Simulation summary

Crystal & Case & Method & Remark & Result \\
\hline
atomic H adsorbed on Al-terminated RuAl(100) precovered with 3.1 (Cp) per nm² & surface cell area 1.61 nm² & RPBE//rev-vdW-DF2 & the same calculation in rev-vdW-DF2 missed its lab check on clean surfaces & reaction energy of formation from gaseous H$_{2}$ -0.11 eV \\
Al(C$_{2}$H$_{5}$)F adsorbate on Ni$_{2}$Al$_{3}$(10$\bar{1}$1), Al-terminated & - & RPBE//rev-vdW-DF2 & the same calculation in rev-vdW-DF2 missed its lab check & formation energy (reference phases: Al(s), CH$_{4}$(g), HF(g), H$_{2}$(g)) -0.47 eV \\
BH$_{2}$* on Ru(0001) bearing 3.1 pre-adsorbed N,N′-dimethylacetamidinate (Me-amd) ligands per nm² & 1.59 nm² cell, Me-amd: N,N'-dimethylacetamidinate & RPBE//rev-vdW-DF2 & the same calculation in rev-vdW-DF2 missed its lab check on clean surfaces & formation energy (reference species: BH$_{3}$(g), H$_{2}$(g)) -1.36 eV \\
substitutional F on the O site in amorphous Ga-Zn-O (Ga:Zn = 1:2) & at an O site with original bond lengths of 1.86 and 1.88 Å (Ga–O) and 1.96 Å (Zn–O), E$_{F}$ at the CBM, relative to ½F$_{2}$ and ½O$_{2}$ & HSE06 & a learned potential made the glass; not checked against measurements; one site in one model & E^f (q = +1) -0.12 eV; E^f (q = -1) 0.72 eV \\
CF$_{3}$CO on Ir(111) with 3.9 preadsorbed N atoms per nm² & surface cell area 1.03 nm² & r2SCAN+rVV10//rev-vdW-DF2 & the same calculation in rev-vdW-DF2 missed its lab check on clean surfaces & energy of formation from H$_{2}$O(g), CH$_{4}$(g), HF(g) and H$_{2}$(g) 4.08 eV; change in adsorbate binding energy from the clean surface (positive = weakened, negative = strengthened) 0.36 eV \\
O vacancy near the interface of an amorphous HfO$_{2}$ layer on a MoS$_{2}$ monolayer & depth 1.6 Å in a-HfO$_{2}$ from interface 2, 3-fold Hf-coordinated site, E$_{F}$ = E$_{V}$(1L-MoS$_{2}$), O$_{2}$ molecule as reference & HISS & one site in one model; the defect moves or rebonds away from this site; not converged with the cell's size; a lower structure may be missing; not checked against measurements & defect formation energy E$_{f}$ for q = +2 -1.61 eV \\
OH on Mo(110) with 6.2 preadsorbed I atoms per nm² & surface cell area 1.12 nm² & RPBE//rev-vdW-DF2 & the same calculation in rev-vdW-DF2 missed its lab check on clean surfaces & formation energy (reference species: H$_{2}$O(g), H$_{2}$(g)) -0.40 eV; change in adsorbate binding energy from the clean surface (positive = weakened, negative = strengthened) 0.48 eV \\
CH$_{3}$C(CH$_{3}$)NCH adsorbate on NiAl(100), Al-terminated & - & r2SCAN+rVV10//rev-vdW-DF2 & the same calculation in rev-vdW-DF2 missed its lab check & E$_{f}$ [CH$_{4}$(g)/NH$_{3}$(g)/H$_{2}$(g) reference] 3.12 eV \\
Rh(CH$_{2}$CHCH)* on Rh(100) & - & rev-vdW-DF2 & this method missed its lab check & reaction energy of formation from solid rhodium, gaseous CH$_{4}$ and gaseous H$_{2}$ 2.83 eV \\
CH$_{2}$NCH* on Pt(111) & - & r2SCAN+rVV10//rev-vdW-DF2 & the same calculation in rev-vdW-DF2 missed its lab check & E$_{f}$ [CH$_{4}$(g)/NH$_{3}$(g)/H$_{2}$(g) reference] 2.53 eV \\
substitutional Ge on an Hf site near the amorphous HfO$_{2}$/amorphous SiO$_{2}$ interface & 0.1 Å into the amorphous HfO2 from interface 2, at a site bonded to 7 O, Fermi level at the VBM of amorphous HfO2, against Ge and hcp Hf & HSE06 & one site in one model; not converged with the cell's size; a hybrid's energy for a metal is a doubtful reference; not checked against measurements & defect formation energy E$_{f}$ for q = +1 6.44 eV \\
interstitial O atom close to the interface between SiO$_{2}$ and Si(001) (model no. 2) & 8.2 Å into the Si from interface 2, bonded to 2 Si at charge 0, Fermi level at the VBM of Si, against O2 molecules & r2SCAN & one site in one model; not checked against measurements & defect formation energy E$_{f}$ for q = 0 -2.89 eV \\